crystal	symmetry	method	result
AuInTe₂	No. 122	r²SCAN+rVV10	elongation of the Wulff shape 1.29; equilibrium crystal shape (ECS) flatness 1; average surface energy γ_avg of the Wulff particle 0.33 J/m2; formation energy of a 5 nm nanoparticle -0.154 eV per atom; sphericity of the Wulff shape 0.915
AlHfMo	No. 38	r2SCAN	elongation of the Wulff shape 1.03; equilibrium crystal shape (ECS) flatness 1.03; average surface energy γ_avg of the Wulff particle 2.282 J/m2; formation energy of a 5 nm nanoparticle -0.046 eV per atom; sphericity of the Wulff shape 0.98
GaNaSe₄Zn₂	No. 121	r²SCAN+rVV10	elongation of the Wulff shape 1.07; equilibrium crystal shape (ECS) flatness 1; area fraction of the dominant facet family in the Wulff shape 42 %; average surface energy γ_avg of the Wulff particle 0.46 J/m2; formation energy of a 5 nm nanoparticle -0.774 eV per atom; sphericity of the Wulff shape 0.93
Hg₄S₃Se	No. 215	r²SCAN+rVV10	elongation of the Wulff shape 1; equilibrium crystal shape (ECS) flatness 1; area fraction of the dominant facet family in the Wulff shape 51 %; average surface energy γ_avg of the Wulff particle 0.31 J/m2; formation energy of a 5 nm nanoparticle -0.140 eV per atom; sphericity of the Wulff shape 0.943
Hf₅N₃Sc	No. 12	r2SCAN	elongation of the Wulff shape 1.02; equilibrium crystal shape (ECS) flatness 1.03; average surface energy γ_avg of the Wulff particle 2.105 J/m2; formation energy of a 5 nm nanoparticle -1.088 eV per atom; sphericity of the Wulff shape 0.94
orthorhombic perovskite barium cerate	No. 62	r2SCAN	elongation of the Wulff shape 1.01; equilibrium crystal shape (ECS) flatness 1.02; area fraction of the dominant facet family in the Wulff shape 43 %; average surface energy γ_avg of the Wulff particle 0.868 J/m2; formation energy of a 5 nm nanoparticle -3.308 eV per atom; sphericity of the Wulff shape 0.93
Al₂SnY₅	No. 140	r²SCAN+rVV10	elongation of the Wulff shape 1; equilibrium crystal shape (ECS) flatness 1.122; area fraction of the dominant facet family in the Wulff shape 20 %; average surface energy γ_avg of the Wulff particle 1.26 J/m2; formation energy of a 5 nm nanoparticle -0.286 eV per atom; sphericity of the Wulff shape 0.98
Ga₂O₂Y₅	No. 74	r2SCAN	elongation of the Wulff shape 1; equilibrium crystal shape (ECS) flatness 1.002; area fraction of the dominant facet family in the Wulff shape 17 %; average surface energy γ_avg of the Wulff particle 1.06 J/m2; formation energy of a 5 nm nanoparticle -1.503 eV per atom; sphericity of the Wulff shape 0.97